DD-PBE0 on HSE06 geometries predicts that vanadium on the Si site in zinc-blende SiGe (an ordered alloy, charge -1, spin 1, about Td symmetry, nucleus: V with 4 Ge at 2.47 Å, part of the defect and with the most spin) (remark: not checked against measurements) has a ⁵¹V nuclear quadrupole coupling constant (NQCC) of 0.00 MHz. optB86b-vdW on r2SCAN geometries gives In on the Ti site (In_{Ti}) in cubic TiN (titanium nitride) [Fm-3m, no. 225] (rich limits set by the pure elements or spontaneous vacancies, ignoring other compounds) (remark: not checked against measurements) a heat of solution of bulk indium at the Ti-rich limit of 5.28 eV and a heat of solution of bulk indium at the N-rich limit of 2.76 eV. rev-vdW-DF2//r2SCAN+rVV10 gives Pt(MeCp)Me3 adsorbed on Ge(100)-(2×1), with one OH and one H on each dimer, and every OH on the same side of the row (coverage 0.78 per nm², intact) (remark: not checked against measurements) an energy of adsorption, negative when adsorption is favorable of -0.62 eV. DFT-r2SCAN predicts that the vacancy-H pair (Vac_{O}–H_{i}) in HfZrO4 (HZO) [Pc, no. 7] (on the O site with 1 Hf + 2 Zr neighbours at a mean 2.11 Å, net spin 0 μB at charge +1 and 1 μB at charge 0) (remark: one charge is never the lowest (negative U); the host also self-traps holes; such energies were too low in their lab check) has an Eem for hole capture at q = 0 (vertical, if radiative) of 3.26 eV. DFT-r2SCAN gives the N-vacancy pair (N_{As}–Vac_{As}) in zinc-blende gallium arsenide [F-43m, no. 216] (charge +1, C1 symmetry, atom: the defect's N, with 4 Ga as neighbours) (remark: the cell may be too small) an Einstein wavenumber ν̃_E in the stiffest direction with the remaining atoms held fixed of 502 cm-1, a single-atom vibrational frequency along the axis of intermediate stiffness with all other atoms frozen of 424 cm-1 and a single-atom vibrational frequency in the softest direction with all other atoms frozen of 397 cm-1. r2SCAN+rVV10//rev-vdW-DF2 predicts that the reaction Al(CH3CH(CH2)CH3)2(dmap)* → Al(CH3CH(CH2)CH3)(dmap)* + CH3CH(CH2)CH3* on Al/Cu-terminated θ-CuAl2(101) (dmap: 1-dimethylamino-2-propoxide) (remark: the same calculation in rev-vdW-DF2 missed its lab check) has a transition-state energy relative to the adsorbed reactant of 0.83 eV and a transition-state energy referenced to the vapor-phase reactant of -1.07 eV. DFT-r2SCAN gives an O atom (bonded to 2 Ga and 1 Zn at 1.82 to 1.94 Å) (the higher in coupling of 2 such) in amorphous GaZnO_x (Ga/Zn = 2/1) (defect-free, quenched sample 3) (remark: such values missed their lab check; a learned potential made the glass) a C_Q(¹⁷O) of 5.80 MHz and an asymmetry parameter of the nuclear quadrupole interaction of 0.34. rev-vdW-DF2//r2SCAN+rVV10 predicts that the reaction Ga* + F* + CF3COOH(g) → Ga(CF3COO)* + HF(g) at a top Ga atom (originally bonded to 3 F and 2 O) on fluorinated β-Ga2O3(010), with 11.6 F per nm² (1.37 nm² cell) (remark: not checked against measurements; the surface is metastable, as it has a lower form) has a ΔE_rxn for the ligand-uptake step of -0.82 eV. PBEsol at r2SCAN's lattice gives the Ta-H pair (Ta_{Hf}–H_{i}) in monoclinic hafnium oxide [P21/c, no. 14] (charge -1, C1 symmetry, local vibrational mode: the highest of 3, mainly a stretch of Ta-H) a harm. freq. of 1659 cm-1. r2SCAN + one-dimensional multiphonon theory with HSE06 coupling predicts that Cl on C's site next to a vacancy of Si in 4H-SiC [P63mc] (on the hexagonal site of Si and the quasi-cubic site of C, net spin 1 μB at charge +2 and 2 μB at charge +1) (remark: the spin is unsure; may be a broken-symmetry spin state; other routes probably dominate; such values missed their lab check badly, and real capture can be far faster) has a hole-capture cross section of the +1 charge state at room temperature, direct multiphonon process of 5.6e-18 cm². binary-encounter-Bethe (BEB) theory on G0W0 levels//ωB97X-D3(BJ) predicts that gaseous GaMe3(SMe2) (name: (dimethyl sulfide)trimethylgallium) (remark: not checked against measurements) has an electron-impact total ionization cross section (TICS) at 70 eV of 23.7 Å², an electron-impact total ionization cross section (TICS) at 100 eV of 22.8 Å², an electron-impact total ionization cross section (TICS) at 200 eV of 18.0 Å², an electron-impact total ionization cross section (TICS) at 500 eV of 10.6 Å² and an electron-impact total ionization cross section (TICS) at 1000 eV of 6.51 Å². r2SCAN+rVV10 gives MoO2Cl2 adsorbed on fluorinated wurtzite ZnO(0001), with 5.6 bridging F per nm² (coverage 0.92 per nm², intact) (remark: the slab has an unscreened polarization field; a bond of the surface opens) an adsorbate net charge from Bader analysis of -0.02 e and a change in vacuum level on adsorption of 0.06 eV. harmonic transition-state theory on RPBE//rev-vdW-DF2 predicts that the reaction Co(tmeda)Cl2* → Co(CH3N(CH2)CH2CH2N(CH3)CH3)Cl2* + H* on Si-terminated CoSi2(111) precovered with 5.4 CH3 per nm² (1.49 nm² cell, tmeda: tetramethylethylenediamine) (remark: the surface itself rearranges; any barrier to entering the layer is left out; may be too fast, as any rise to the separated fragments isn't counted) has a log10 of the reactive sticking coefficient at 300 °C, neglecting site blocking by the layer of -20.6. HSE06-D3(BJ) on r2SCAN+rVV10 geometries predicts that a single Se atom on freestanding graphene with a pore formed by removing one C₆ ring and replacing the 6 edge atoms with O (remark: r2SCAN+rVV10 missed the one such barrier measured; partly strain, at r2SCAN+rVV10's lattice constant) has a ΔE from the free atom to the saddle point for through-sheet diffusion of 0.18 eV. ωB97X-D3(BJ) predicts that the reactant complex (RC) of the protolysis Ti(CH3O)Cl3(g) + CH3OH(g) → Ti(CH3O)2Cl2(g) + HCl(g) (singlet) has a Ti-Cl bond length (bond that breaks during the reaction) of 2.26 Å, a titanium-chlorine bond order from Mayer analysis for the bond that the reaction breaks of 0.94, a H-O bond length (bond that breaks during the reaction) of 0.97 Å, a hydrogen-oxygen bond order from Mayer analysis for the bond that the reaction breaks of 0.94, a r_Ti–O (bond formed during the reaction) of 2.22 Å and a Mayer bond order (MBO) of the Ti–O bond created during the reaction of 0.32. BEEF-vdW on rev-vdW-DF2 geometries gives an ordered monolayer of the phosphonic acid C8H19O3P (R-PO(OH)2 → RPO3H* + ½ H2, R = octyl) on pristine (111) facet of Pd (3.81 molecules per nm², 1 per cell) (remark: this kind of calculation missed its lab check; r2SCAN+rVV10's magnetism here may be an artefact; such changes were mostly too negative; without spin, though the layer may be magnetic) a coating-induced work function change of -0.97 eV. G0W0@ωB97X-D3(BJ)//ωB97X-D3(BJ) predicts that gaseous TeCl3 (name: tellurium trichloride) (remark: not checked against measurements) has an electron binding energy of occupied level 13, numbered downward from the highest with degenerate levels taken together of 20.1 eV, an electron binding energy of occupied level 14, numbered downward from the highest with degenerate levels taken together of 20.8 eV, an electron binding energy of occupied level 15, numbered downward from the highest with degenerate levels taken together of 24.8 eV and an electron binding energy of occupied level 16, numbered downward from the highest with degenerate levels taken together of 26.7 eV. r2SCAN+rVV10 gives the reaction SiCl4(g) + H* → SiCl3* + HCl(g) (exchange with a surface group; the two bonds swap partners) at a surface Si atom on H-terminated Si(001)-(2×1) (2.36 nm² cell) (remark: not checked against measurements) an E_ads before reaction (negative = bound) of -0.29 eV, a ΔE_rxn from the separated reactants to the separated products of 0.47 eV, an energy of the adsorbed products relative to the separated reactants, before desorption of 0.30 eV and a desorption energy E_des (gaseous product) of 0.17 eV. rev-vdW-DF2 gives the reaction Ir(EtCp)(chd)* → Ir(cyclo[CH2CHCHCHCHCH])(EtCp)* + H* on Ir(111) precovered with 5.0 O per nm² (1.61 nm² cell, chd: 1,3-cyclohexadiene) (remark: this method missed its lab check on clean surfaces' barriers; an adsorbed state may be short-lived) a transition-state energy relative to the adsorbed reactant of 0.50 eV. RPBE//rev-vdW-DF2 gives the loss of one H atom from adsorbed HCHO to the Ru(0001) surface, leaving HCO* and H*, at a C2H5 precoverage of 5.9 per nm² (1.02 nm² cell) (remark: the reactant is unbound in this method, so this means little) a transition-state energy relative to the adsorbed reactant of 0.29 eV. ωB97M-V//ωB97X-D3(BJ) predicts that the reactant complex of the gas-phase oxidative addition CuCp + CH3OH → CuH(CH3O)Cp (singlet) (remark: not checked against measurements) has an enthalpy at 298 K with respect to the infinitely separated reactants of -82.7 kJ mol⁻¹. LAK on r2SCAN geometries predicts that an O atom (bonded to 3 In and 1 Zn; 3.01 Å from the defect) at an O vacancy with one H 2.7 Å away (charge -1; as H on metal; the missing O was bonded to 4 In; the metals nearest to the vacant site are In at 1.9 Å, In at 2.3 Å, In at 2.6 Å, In at 2.7 Å and In at 2.8 Å) in amorphous In-Ga-Zn oxide (In:Ga:Zn = 3:1:1) (remark: such values missed their lab check; a learned potential made the glass; it may ionize in a larger cell; metals trap two of the electrons, and in HSE06 such forms are almost never as stable as charge +1; the sign means little, as η is near 1) has a C_Q(¹⁷O) of 2.46 MHz. DFT-r2SCAN predicts that an O atom (bonded to 2 In and 2 Zn; 3.91 Å from the defect) at interstitial H (charge -1; as a hydroxyl; nearest metals Zn at 2.4 Å, Zn at 2.5 Å, Zn at 2.7 Å, Zn at 2.8 Å and In at 2.8 Å) in amorphous InZnO_x (In/Zn = 1/5) (remark: not checked against measurements; a learned potential made the glass; it may ionize in a larger cell; metals trap two of the electrons, and in HSE06 such forms are almost never as stable as charge +1; includes a lasting rearrangement of the glass; without the cell's charged background, about 0.2 eV higher per unit of positive charge; with the core hole its sign may differ) has an initial-state O 1s binding energy relative to the average for oxygen in the defect-free film of 0.31 eV and an O 1s binding energy shift in the initial-state approximation, relative to the same atom without the defect of 0.02 eV. ωB97M-V//ωB97X-D3(BJ) predicts that the gas-phase ligand exchange Sc(N(CH3)2)3 + AlCl3 → Sc(N(CH3)2)2Cl + Al(N(CH3)2)Cl2 (remark: not checked against measurements) has a molar reaction enthalpy ΔrH at T = 298 K of -78.5 kJ mol⁻¹, a free enthalpy of reaction ΔrG at 100 °C and 1 bar of -82.3 kJ mol⁻¹, a free enthalpy of reaction ΔrG at 200 °C and 1 bar of -83.5 kJ mol⁻¹, a free enthalpy of reaction ΔrG at 300 °C and 1 bar of -84.6 kJ mol⁻¹ and a free enthalpy of reaction ΔrG at 400 °C and 1 bar of -85.7 kJ mol⁻¹. detailed balance with unit sticking on rev-vdW-DF2 predicts that ZrCpCl3 adsorbed on Al-terminated D023-ZrAl3(110) (remark: this method missed its lab check on binding energies) has a log10(k_des/s⁻¹) at 200 °C of 1.7, a log10(k_des/s⁻¹) at 300 °C of 4.6 and a log10(k_des/s⁻¹) at 400 °C of 6.6. r2SCAN+rVV10 gives the band of the antisymmetric C-H stretch of CH3 bonded to C (4 modes per cell) at the reacting site after the step AlMe2(OiPr) → AlMe(OiPr)* + Me* on bare Mo(110) (1.1 nm² cell) (remark: the product may have lower forms) an average bond length for the stretching mode of 1.093 Å and a Cartesian force constant of the bonded pair projected onto the bond axis of 29.8 eV/Å². rev-vdW-DF2 predicts that the reaction ZrI4(g) + 4 SiH2Cl2(g) → ZrSi2(s) + 2 SiI2(g) + 8 HCl(g) (remark: this method missed its lab check, putting depositions too far uphill) has a ZPE-uncorrected reaction energy (electronic energies only) of 8.82 eV, a Gibbs reaction energy at 200 °C, all gases at 1 bar each of 5.51 eV, a Gibbs reaction energy at 300 °C, all gases at 1 bar each of 4.87 eV and a Gibbs reaction energy at 400 °C, all gases at 1 bar each of 4.23 eV. r2SCAN+rVV10 gives the band of the antisymmetric Al-O stretch of OH bonded to three Al (mixed with the skeletal bend at Al bonded to six O; one mode per cell) at the reacting site after the step O-SiMe3* + AlMe3 → O-AlMe2* + SiMe4 (earlier: SiMe3(NMe2) binds at O-H and loses NMe2 as HNMe2) on hydroxylated α-Al2O3(0001) surface with 15.3 bridging OH groups per nm² (1.4 nm² cell) (remark: not checked against measurements; the product may have lower forms; less sure, as it couples to atoms that were held) an infrared intensity per cell for polarization perpendicular to the surface of 10 km/mol. r2SCAN+rVV10 gives WS2 [P63/mmc] (2H polytype, in shear on (0001) along [2-1-10], other stresses relaxed) (remark: not checked against measurements) an engineering shear strain γm corresponding to the stress maximum of 7.0 %. HSE06-D3(BJ)//r2SCAN+rVV10 with a ωB97M-V cluster correction gives the etch step (*O)2SiF2 + HF(g) + MeOH(g) → (*O)SiF3 + *OH + CH3OH(g) (HF breaking the Si-O back bond, with MeOH as the proton's relay; once the site has reacted with 1 HF) on amorphous SiO2 with 4.1 OH per nm² (at the Si that starts bonded to F at 1.57, F at 1.58, O at 1.60 and O at 1.61 Å, whose 1.61 Å bond breaks, 1.45 nm² cell) (remark: r2SCAN+rVV10 missed its lab check on barriers; a higher saddle may lie on the way; one patch of a glass that a learned potential made; one site of one small amorphous model; the surface is metastable, as it has a lower form) an E(TS) − E(adsorbed products) of 0.25 eV. DFT-PBEsol gives Ta substituting for W at the (211) twin boundary in C11b WSi2 (one solute atom per 0.85 nm²) (remark: not checked against measurements) a min E_seg vs. substitutional solute in bulk WSi2 (E_seg < 0: segregation favored) of -0.25 eV. DFT-HSE06 predicts that Ag on Al's site in wurtzite AlN [P63mc] (charge 0, spin 1, about C1 symmetry, nucleus: N with 3 Al at 1.83 to 1.87 Å and 1 Ag at 2.12 Å, 3.49 Å from the atom with the most spin) has a ¹⁴N A-tensor eigenvalue of smallest magnitude of 0.27 MHz, a ¹⁴N HFC principal value Aii (second largest in magnitude) of -1.31 MHz, a largest-magnitude principal value of the ¹⁴N hyperfine tensor of 17.8 MHz and a part of the ¹⁴N hyperfine constant a_iso due to core-electron spin polarization of -6.75 MHz.